Crystal	Space group	Case	experimental value	Method	Remark	Surface energy σ [J m⁻²]
(0001) MoW<sub>5</sub> surface	P-3m1	-	-	r2SCAN+rVV10	-	4.02
(110) Cd<sub>2</sub>SiAs<sub>4</sub> surface	I-4	-	-	r2SCAN meta-GGA	-	0.15
(10-11) TlTi<sub>2</sub>C MAX phase surface	-	-	-	r2SCAN meta-GGA	-	1.89
(001) AgGe<sub>2</sub>Br<sub>5</sub> surface	C2/m	-	-	r2SCAN+rVV10	-	0.20
(201) PdBe<sub>2</sub>O<sub>3</sub> surface	P4<sub>2</sub>/mmc	-	-	r2SCAN meta-GGA	may be polar	1.37
ErWB4	Pbam	(110) surface	-	r2SCAN meta-GGA	-	2.83
NaPbP	P63mc	(10-13) surface	-	r2SCAN+rVV10	may be polar	0.64
(210) PbZr<sub>6</sub>Te surface	Pm-3	-	-	r2SCAN+rVV10	-	1.61
TiPtPb	F-43m	(100) surface	-	r2SCAN meta-GGA	-	1.49
BiAl4InSb4 (11-23)	#160	-	-	r2SCAN+rVV10	-	0.72
(01-15) Mo<sub>4</sub>N<sub>2</sub>H surface	R3m	-	-	GGA-PBEsol	-	2.79
(101) YGe<sub>3</sub> surface	Cmcm	-	-	DFT-LDA	-	1.20
Cs2Hf2Ge3Ta2O16	Cmm2	(100) surface	-	r2SCAN meta-GGA	-	0.81
(001) Ta<sub>3</sub>B<sub>2</sub> surface	P4/mbm	-	-	r2SCAN meta-GGA	-	3.84
(010) monoclinic ferric orthophosphate surface	-	-	-	r2SCAN+U	-	0.82
(210) Ge<sub>3</sub>As<sub>4</sub> surface	Pnma	-	-	r2SCAN meta-GGA	perhaps lowered by a distortion	0.46
(331) Ti<sub>2</sub>In<sub>2</sub>O<sub>7</sub> surface	Fd-3m	-	-	r2SCAN meta-GGA	perhaps lowered by a distortion	1.03
(112) CuHfSi surface	Pnma	-	-	r2SCAN meta-GGA	-	2.01
MgGa4Se7	Imm2	(010) surface	-	r2SCAN meta-GGA	-	0.46
(10-12) Nb<sub>19</sub>Ge<sub>5</sub> surface	P-3	-	-	r2SCAN meta-GGA	-	2.28
(103) Be<sub>2</sub>CuBS<sub>4</sub> surface	I-4	-	-	r2SCAN meta-GGA	-	0.72
(331) Fe<sub>3</sub>V surface	Fm-3m	-	-	r2SCAN meta-GGA	-	2.70
(100) ScV<sub>2</sub>MoC<sub>3</sub>H surface	C2/m	-	-	r2SCAN meta-GGA	-	1.58
(01-12) MgSi<sub>10</sub>C<sub>10</sub> surface	R3m	-	-	r2SCAN meta-GGA	may be polar	3.36
Ag2CuAsSe4	I-4	(211) surface	-	r2SCAN+rVV10	-	0.45
CoCu2Ga2	I4/mmm	(103) surface	-	r2SCAN meta-GGA	-	1.46
(213) Au<sub>3</sub>GdO<sub>6</sub> surface	I4<sub>1</sub>/a	-	-	r2SCAN meta-GGA	may be polar	1.16
(10-14) zinc phosphorus triselenide surface	R-3	-	-	r2SCAN+rVV10	-	0.28
(311) fcc copper surface	-	-	Cu (Fm-3m): mean surface energy 1.73 J/m² (at high temperature, in vacuum or inert gas, zero creep)	r2SCAN meta-GGA	-	1.84
(001) Al<sub>4</sub>Re<sub>4</sub>W surface	I4/mmm	-	-	r2SCAN meta-GGA	-	1.84
(10-13) ZrLiSe<sub>2</sub> surface	P-3m1	-	-	r2SCAN meta-GGA	-	0.49
GeTeO5	C2/c	(110) surface	-	r2SCAN meta-GGA	-	1.19